DFT results

With rev-vdW-DF2, we obtain for Ti(NH₂)Br₃ on N/Ti-terminated TiN(100) a net QTAIM charge on the adsorbate of -0.74 e, a ΔΦ upon adsorption (1 adsorbate per 1.07 nm²) of 0.91 eV and a highest harmonic vibrational frequency of the adsorbate of 3447 1/cm.
With LAK on r2SCAN geometries, we obtain for an O atom (of a hydroxyl; neighbours Ga at 2.03 Å (which has 6 O), In at 2.29 Å (6 O), In at 2.32 Å (4 O); H at 0.966 Å; 0.97 Å from the defect) at interstitial H (charge -1; as a hydroxyl; nearest metals In at 2.6 Å, Ga at 2.6 Å, In at 2.8 Å, In at 2.8 Å and In at 3.1 Å) in a-In-Ga-O (cation ratio In:Ga = 3:1) (remark: such values missed their lab check; a learned potential made the glass; it may ionize in a larger cell; metals trap two of the electrons, and in HSE06 such forms are almost never as stable as charge +1; includes a lasting rearrangement of the glass) a nuclear quadrupole coupling constant C_Q of ¹⁷O of -7.15 MHz and a quadrupolar asymmetry of 0.21.
Calculations on Bᵢ in NiAl (Pm3̄m) (B in its ground-state site, adjacent to 2 Ni and 4 Al, alpha-rhombohedral boron as the reference state) with r2SCAN (remark: not checked against measurements) yield a solution energy without ZPE correction of 2.94 eV.
With HSE06 (partly with r2SCAN force constants) + T-matrix and Boltzmann transport, we obtain for Ga_Ge in rutile GeO₂ (defect charge -1, conc. 1E20 cm-3, w/o free-carrier scattering, directional avg.) (remark: the same calculation in r2SCAN missed its lab check on dopants that give free carriers; the defect's scattering is probably a little low) a loss of lattice thermal conductivity (LTC) at room temperature of 3.9 % and an increase in thermal resistivity at room temperature of 0.78 m K/kW.
With r2SCAN+SOC + Boltzmann transport with a constant mean free path, we obtain for bcc Ba (r2SCAN-optimized geometry) (remark: the same calculation in r2SCAN missed its lab check; the structure isn't fully relaxed) an apparent carrier density 1/(e·abs(⟨R_H⟩)) at 295 K of 0.965 ×10²² cm⁻³ and a μ_H/λ at 295 K (mean free path λ in nm) of 2.50 cm²/(V s).
With ωB97M-V//r2SCAN+rVV10, we obtain for the ligand transfer O* + NbF5 → O-NbF4* + F*, which hands F to a top Ga atom (originally bonded to 3 O) on Ga₂O₃(010) (β phase, bare surface) (1.37 nm² surface cell) (remark: not checked against measurements; the surface is metastable, as it has a lower form) a reaction energy referenced to the separated reactants of -4.45 eV.
With r2SCAN, we obtain for an H atom (neighbours Zn at 1.62 Å (which has 3 O), Ga at 1.67 Å (3 O); nearest O at 2.49 and 2.74 Å) at an O vacancy holding one H (charge +1; as H on metal; the missing O was bonded to 1 Ga and 2 Zn; nearest metals Ga at 1.6 Å, Zn at 2.0 Å, Zn at 2.1 Å, Zn at 3.4 Å and Ga at 3.6 Å) in low-density amorphous InGaZnO₄ (5.24 g/cm³) (remark: such values missed their lab check, which had only other elements; a learned potential made the glass) a ²H quadrupole coupling constant C_Q of 0.091 MHz and a quadrupolar asymmetry of 0.27.
With rev-vdW-DF2, we obtain for the elementary step OCHC(O)O* + * → CHC(O)O* + O* on Cu(111) (remark: this method missed its lab check) a transition-state energy relative to the adsorbed reactant of 1.80 eV.
With r2SCAN-D4//ωB97X-D3(BJ), we obtain for the gas-phase dissociative ionization e⁻ + GaCl2(NMe3) → GaCl(NMe3)⁺ + Cl + 2 e⁻ (remark: not checked against measurements) a minimum energy thermochemically required for the reaction at 0 K of 10.39 eV.
With LAK on r2SCAN geometries, we obtain for an O atom (bonded to 1 In and 3 Ga; to 1 In and 2 Ga without the defect; 2.47 Å from the defect) at interstitial H (charge -1; as H on metal; nearest metals Zn at 1.7 Å, Ga at 1.9 Å, Zn at 2.6 Å, Ga at 2.9 Å and In at 3.0 Å) in amorphous In-Ga-Zn oxide (In:Ga:Zn = 1:2:1) (remark: such values missed their lab check; a learned potential made the glass; usually not the lowest form at this charge; includes a lasting rearrangement of the glass) a nuclear quadrupole coupling constant C_Q of ¹⁷O of 3.42 MHz.
Calculations on the reaction CH3OH* → CH3* + OH* on Ru(0001) precovered with 1.9 (EtCp) per nm² (1.59 nm² cell) with optB88-vdW//rev-vdW-DF2 (remark: not checked against measurements) yield a reaction energy at infinite separation of the adsorbed species of -0.71 eV.
With optB88-vdW//rev-vdW-DF2, we obtain for CHCHCC adsorbed on Co/Si-terminated CoSi2(110) (remark: the same calculation in rev-vdW-DF2 missed its lab check) a formation energy referenced to gas-phase CH₄ and H₂ of 5.47 eV.